Computed values

| crystal | space group | theory | result |
|---|---|---|---|
| K2InNpBr6 | P21/c | r2SCAN+U | valence band edge splitting ΔEv between spin channels 0.54 eV; onset of opposite-spin states above the bottom of the conduction band 0.59 eV |
| orthorhombic EuMn2GeN | Cmcm | r2SCAN | density of states at the Fermi energy 0.57 per eV per atom |
| tetragonal Sr2Pt4Sb3As | P-4m2 | r2SCAN | real relative permittivity (n² − k²) at 633 nm -3.6; imaginary part of the relative permittivity at 633 nm 12 |
| rhombohedral Ba-Sr-Mg-Ga compound BaSr2Mg2Ga2 | R-3m | r2SCAN | wavelength of the reflectance dip 460 nm; reflectance at the dip 47 % |
| orthorhombic RbLuNiO3 (rubidium lutetium nickel oxide) | Cmcm | r2SCAN+U | Ni 3d orbital occupancy per atom 8.2; VBM-referenced center of mass of the occupied Ni 3d partial DOS -3.62 eV; O 2p orbital occupancy per atom 5.1; VBM-referenced center of mass of the occupied O 2p partial DOS -2.44 eV |
| Sc2NiPt | Amm2 | r2SCAN | density of states at the Fermi energy 0.74 per eV per atom |
| orthorhombic Rh-Cu-Ga compound Rh6CuGa5 | Cmmm | r2SCAN | imaginary part of the interband dielectric function at 0.5 eV 32; imaginary part of the interband dielectric function at 0.75 eV 21; imaginary part of the interband dielectric function at 1 eV 20; imaginary part of the interband dielectric function at 1.25 eV 22; imaginary part of the interband dielectric function at 1.5 eV 22; imaginary part of the interband dielectric function at 2 eV 18 |
| triclinic MgAl2B28 (magnesium aluminum boride) | P1 | r2SCAN | dE_g/dP -1.3 meV/GPa; calculated change in band gap per unit volumetric strain 0.25 eV; calculated volume deformation potential of the minimum direct band gap -0.66 eV; incompressibility K 194 GPa |